| Compound | Space group | System | Theory | Remark | Density of states within about 0.4 eV of the Fermi level [states/eV per atom] |
|---|---|---|---|---|---|
| MoTaS4 | P-6m2, No. 187 | with -1% equibiaxial strain applied parallel to (0001) | PBEsol | doubtful | 0.323 |
| MoVC | Cm, No. 8 | Nb_V defect, 25% Nb doping, +1% biaxial strain in the (11-20) plane | PBE | - | 0.497 |
| GeSb2Te4 | R-3m, No. 166 | Ga_Ge defect, 1 in every 4 substituted | TPSS | - | 0.465 |
| TaNbN2 | P-3m1 | neutral Ta vacancy, under +1.2% of biaxial strain in the (0001) plane, 32-atom cell | PBE | - | 0.255 |